Simulation summary

isolated system of one neutral germanium atom and one neutral krypton atom, lowest electronic state found, classical scattering, repulsive part of the potential, vs. center-of-mass energy by scalar-relativistic ωB97M-V (remark: not checked against measurements) → MTCS at 100 eV 4.34 Å², MTCS at 300 eV 2.59 Å², MTCS at 1000 eV 1.41 Å², MTCS at 3000 eV 0.736 Å²
gas-phase reaction GaH2Et → GaH2 + Et by PBE0-D3(BJ) → d_reactant(Ga-C), leaving ligand 1.962 Å, overall Wiberg-Mayer bond order between the leaving ligand and the rest of the complex 0.90, relaxed force constant of the dissociating bond 228 N/m, Q_Bader(L), L = leaving ligand, reactant geometry -0.40 e, electronic dissociation energy to frozen fragments 336 kJ mol⁻¹
dizirconium silicide in I4/mcm, tetragonal, Zr_i, non-split, open-site interstitial, lowest E_f of those found by PBEsol + dilute-defect thermodynamics (remark: not checked against measurements) → effective formation energy at 300 °C in the stoichiometric crystal 5.86 eV, effective defect formation energy E_f,eff from the local Arrhenius slope of concentration at 300 °C, off-stoichiometric with 0.2 at.% excess Si 6.67 eV, effective defect formation energy E_f,eff from the local Arrhenius slope of concentration at 300 °C, off-stoichiometric with 0.2 at.% excess Zr 4.85 eV
(111) slab in vacuum with 5 cation layers cleaved from bulk cubic HfO2 (space group P-43m), with 1 adsorbed HF per face in a 44 Å² surface unit cell by one-shot HSE06 on r2SCAN+rVV10 orbitals and geometries (remark: not checked against measurements; the film left that phase as it relaxed, and what it became depends on the search) → surface excess energy per unit area relative to the parent crystal and gaseous HF at 0 K, averaged over both sides 0.260 J/m², energy measured from the monoclinic (P21/c) bulk and a reservoir of free HF at 0 K 256.7 meV per cation
gas-phase reaction Hf(MeCp)(NMe2)3 → Hf(MeCp)H(NMe2)2 + MeN=CH2 by PBE0-D3(BJ) → absolute wavenumber of the transition state's imaginary normal mode 160 cm⁻¹, transition-state C-H bond length (bond being broken) 2.215 Å, transition-state Hf-N bond length (bond being broken) 2.610 Å, Hf-H distance of the forming bond at the TS 1.919 Å
oxygen vacancy in amorphous In–Ga–Zn–O (In:Ga:Zn = 2:1:1), electron chemical potential at the CBM, 32 sampled sites that can bind excess electrons by HISS (remark: a learned potential made the glass; not checked against measurements) → percentage of sites whose stable charge state is 0 56 %, percentage of sites whose stable charge state is +2 44 %
Zn-W codoped zincblende AlN with 25% and 8.33% of the cations replaced, respectively, fully relaxed, single Al32Zn12W4N48 SQS by r2SCAN+rVV10 → average Bader charge of Al 2.49 e, average Bader charge of Zn 1.09 e, average Bader charge of W 2.49 e, average Bader charge of N -2.14 e
bare Ru(0001) slab, reaction RuO4 → RuO3* + O* at a full inhibitor layer of ethanol (bound by EtOH → C2H5O* + ½ H2; 5.7 per nm²), less one molecule per cell,, in-plane cell area 1.57 nm² by r2SCAN+rVV10 (remark: not checked against measurements; an unconfirmed saddle; other bonds change too; the inhibitors move aside, over an unknown barrier) → transition-state energy referenced to the reactants at infinite separation -5.09 eV, increase in TS energy caused by the inhibitor, relative to the uninhibited surface, each at its best site 0.17 eV
gas-phase reaction Si(OMe)3(O2CH) → SiH(OMe)3 + CO2 by PBE0-D3(BJ) (remark: not checked against measurements) → ΔrH(298 K) 83.4 kJ mol⁻¹, entropy of reaction at 298 K and 1 bar 149 J/(mol K)
sapphire (aluminium oxide), V_O-V_O pair, in the q = -2 charge state by r²SCAN (remark: leaves out electrons in basins with no nucleus) → mean QTAIM charge q(O) of 2 atoms 3.4 Å from the centre of the defect -1.69 e, mean QTAIM charge q(O) of 2 atoms 3.9 Å from the centre of the defect -1.71 e
Mo(NH)(OH)Cl2 adsorbed on Mo/N-terminated β-Mo2N(001) by rev-vdW-DF2 (remark: the program warned about an electronic state) → net Bader charge of the adsorbate -1.24 e, Δφ on adsorption at 1.08 nm² per adsorbate -0.11 eV, highest adsorbate normal-mode frequency (harmonic approximation) 3587 cm⁻¹
CH3O on Si-terminated t-MoSi2(112), slab cell with a surface area of 1.24 nm² by r2SCAN+rVV10//rev-vdW-DF2 (remark: not checked against measurements; the surface itself rearranges; at best metastable in rev-vdW-DF2; may be far too high, as forms that rebuild the surface were set aside) → adsorbate formation energy, averaged over all adsorbates at 12.1/nm², with respect to CH4(g), H2O(g) and H2(g) 0.70 eV
a shorted capacitor of wurtzite AlN (0001) between W(110) electrodes, 12 cation planes thick, bcc W strained to fit the film, abrupt single-domain model by PBEsol with a finer k-mesh on r2SCAN+rVV10 geometries (remark: the same calculation in r2SCAN+rVV10 missed its lab check; includes any change in the interface's bonding) → change in the interfacial barrier EC − EF on ferroelectric switching (P away from minus toward the electrode) -0.74 eV
a shorted capacitor of tetragonal (P4mm) BaTiO3 (001) between Ir(001) electrodes, 17 cation planes thick, ending in BaO, fcc Ir strained to fit the film, abrupt single-domain model by HSE06 band edges on the r2SCAN+rVV10 line-up (remark: this method missed its lab check; carriers spilled into the film in r2SCAN+rVV10, so barriers and fields reflect a pinned band edge, not the interface) → n-type SBH (polarization away from the interface) 0.10 eV, Φn (P pointing toward the interface) 1.19 eV, p-type SBH (polarization away from the interface) 3.25 eV, hole Schottky barrier height with polarization pointing toward the interface 2.16 eV
bixbyite indium sesquioxide in Ia-3, cubic, As_O, charge +1, atom: O with 1 As at 1.88 Å and 2 In at 2.20 to 2.21 Å, 1.9 Å from the defect by PBEsol ΔSCF on r2SCAN geometries (remark: such values missed their lab check) → change in oxygen 1s binding energy from its perfect-crystal value 1.07 eV
interstitial O in a stack of amorphous Ta2O5 between TiN(001) electrodes with 5.2 more O per nm², 1.8 Å from the electrode's outer plane at interface 2, 8.6×10¹³ per cm² by HSE06 (remark: one site in one model; includes another atom's leaving its site; only its sign was checked against measurements) → electron barrier shift (positive for an increase in effective work function) -0.19 eV